{"compound": "cubic MgTaCo2", "space_group": "Fm-3m", "method": "MACE-MPA-0 (machine-learned potential)", "bulk modulus B0 [GPa]": 174}